First-principles data

When SnTiSe4 [C2/m, no. 12] is calculated with rev-vdW-DF2, the volume is 24 Å³ per atom.
When Rb2Sn2AsBi [P3m1, no. 156] is calculated with WC, the formation energy is -0.3 eV per atom.
We ran mBEEF on InAg2 [Cmcm, no. 63] (remark: doubtful: it includes the strain energy of another functional's geometry) and found that its formation energy is -0.1 eV per atom.
When RhIrMoTa [Pmmm, no. 47] is calculated with r2SCAN+rVV10, the formation energy is -0.4 eV per atom.
When InPtCoMg [P4/mmm, no. 123] (1/1 SL) is calculated with DFT-r2SCAN, the density of states within about 0.4 eV of the Fermi level is 0.495 states/eV per atom.
We ran DFT-HSE06 on ditungsten boride [Pbcn, no. 60] (remark: doubtful: it includes the strain energy of another functional's geometry) and found that its formation energy is -0.1 eV per atom. Experimentally, W2B (tetragonal C16 CuAl2-type, I4/mcm) has a formation enthalpy of -65.3 kJ/mol, or -0.226 eV/atom (298 K).
When cubic boron arsenide is calculated with DFT-PBEsol, the electron effective mass is 0.29 electron masses.
We ran PET-OMat-S (machine-learned potential) on RuCoFeGe [R-3m, no. 166] (2/2 SL) and found that its formation energy is -0.1 eV per atom.
We ran DFT-r2SCAN on Hg4Zn2TeSSe4 [Cm, no. 8] (1/1 SL) and found that its volume is 27 Å³ per atom.
When RhPb2 [Cmce] is calculated with WC, the density of states within about 0.4 eV of the Fermi level is 0.520 states/eV per atom.
When LiMgYAg [Pmm2] (2 + 2 superlattice) is calculated with DFT-HSE06 (remark: doubtful: it relaxed to a cell whose proportions differ from the given one's by over 8%), the density of states within about 0.4 eV of the Fermi level is 0.560 states/eV per atom.
We ran DFT (LDA) on InSnBi [P3m1] and found that its density of states within about 0.4 eV of the Fermi level is 0.507 states/eV per atom.
We ran SevenNet-0+D3(BJ) (machine-learned potential) on Ag4Si2TeSSe4 [Cm] (1 + 1 superlattice) and found that its bulk modulus is 40 GPa.
We ran DFT-r2SCAN on NiCoWMo [P4/nmm, no. 129] (1/1 SL) (remark: doubtful) and found that its volume is 13 Å³ per atom.
We ran DFT-r2SCAN on Cr6SnGe [P-3m1] (2 + 2 superlattice) and found that its volume is 13 Å³ per atom.
When ordered Ba0.5Sr0.5O2 [C2/m, no. 12] (1/1 SL) is calculated with MACE-MPA-0 (machine-learned potential), the formation energy is -2.0 eV per atom.
We ran DFT-r2SCAN on TiNbCo4 [F-43m] (1 + 1 superlattice) and found that its density of states within about 0.4 eV of the Fermi level is 1.202 states/eV per atom, its spin polarisation near the Fermi level is 4.86 % and its largest spin moment on one atom is 1.446 μB.
When Hf3Ti3Au2 [Pmmm] (1 + 1 superlattice) is calculated with WC (remark: doubtful: it includes the strain energy of another functional's geometry), the formation energy is -0.3 eV per atom.
When TaNbS4 [P-3m1] (4 + 4 superlattice) is calculated with r2SCAN+D3(BJ), the density is 5.798 g/cm³, the mean distance to the nearest neighbour is 2.469 Å, the lattice constant a is 3.326 Å, the lattice constant c is 48.10 Å, the mean distance from Ta to its 6 nearest neighbours is 2.467 Å and the mean distance from Nb to its 6 nearest neighbours is 2.470 Å.
We ran r2SCAN+D3(BJ) on ScLuH2Br4 [P-3m1, no. 164] (2/2 SL) and found that its density is 5.580 g/cm³, its mean distance to the nearest neighbour is 2.464 Å, its lattice constant a is 3.656 Å, its lattice constant c is 27.84 Å, its mean distance from Lu to its 3 nearest neighbours is 2.111 Å and its mean distance from Sc to its 3 nearest neighbours is 2.111 Å.
We ran DFT-PBEsol on Hf6PtPd [Pm-3] and found that its formation energy is -0.4 eV per atom.
When AuPt8NiRu2 [Pmm2, no. 25] (1/1 SL) is calculated with PET-OMat-S (machine-learned potential), the formation energy is 0.1 eV per atom.
When Zn4FeHf [F-43m, no. 216] is calculated with MGGAC, the hole mass (harmonic mean over directions) is 0.408 m_e.
We ran DFT-r2SCAN on Ni2AlB2 [Cmmm] and found that its calculated band gap is 0.0 eV.